Task: estimate the r2SCAN meta-GGA result for Ca₂RhSi₃ (calcium rhodium silicide) (space group Fmmm).
Answer: nearest-neighbour bond length d(Rh–Si) 2.31 angstrom and nearest-neighbour bond length d(Ca–Si) 3.16 angstrom

Task: estimate the r2SCAN shifted to the HSE06 gap result for ZnInAlF6 (space group Imma).
Answer: direct absorption edge (α = 1 μm⁻¹) 5.10 eV, theoretical E_onset − Eg 0.10 eV, direct absorption edge (α = 10 μm⁻¹) 5.12 eV, direct contribution to the absorption coefficient at 589 nm 0.00 per μm and ideal solar cell efficiency for a 0.5 μm thick absorber with direct absorption only 0.0 %

Q: What does r2SCAN meta-GGA give for SrAuF₆ (strontium gold fluoride) (space group C2/m)?
A: The cell volume per atom is 14.2 Å³/atom.

Task: estimate the r2SCAN meta-GGA result for SrMn₂P₂ (strontium manganese phosphide) (space group I4/mmm).
Answer: average QTAIM charge of Sr 1.49 e, average QTAIM charge of Mn 0.79 e and average QTAIM charge of P -1.53 e

Task: estimate the r2SCAN meta-GGA result for the Y-Hf-Ir compound Y₃HfIr₄ (space group P4/mmm).
Answer: real part of the dielectric function at 633 nm -6.4 and imaginary relative permittivity (2nk) at 633 nm 13

Q: What does r2SCAN+U give for CoSb3(PO4)6 (space group P1)?
A: The effective hole mass 7° away from the [11−1] direction is 12 m₀ and the mh* (17° from c) is 22 m₀.

Q: What does r2SCAN+U give for Ca2FeNb2O8 (space group C2/c)?
A: The theoretical Eg (direct) is 2.37 eV.

Q: What does r2SCAN+rVV10 give for CsEuZnSe₃ (cesium europium zinc selenide) (space group Cmcm)?
A: The ratio of bulk to shear moduli (K/G) is 1.66, the longitudinal elastic wave velocity (vl) is 2.92 km/s, the sound velocity vT (shear mode) is 1.69 km/s, the Debye velocity is 1.87 km/s, the TD is 178 K and the minimum lattice thermal conductivity κ_min is 0.36 W/(m K).